Zr2CSe [#166] was studied in r2SCAN, where its mean interband ε2 from 800 to 2500 nm equals 31.